DFT results

| Formula | System | Theory | Surface energy [J m⁻²] |
|---|---|---|---|
| beta-MoGe2(100) surface | 8.2 Å film | r2SCAN+SOC | 2.06 |